Crystal	Space group	Functional	Magnetic moment [μB per atom]
Ba₂CoO₃I	P4/nmm, no. 129	r2SCAN+U+rVV10	0.0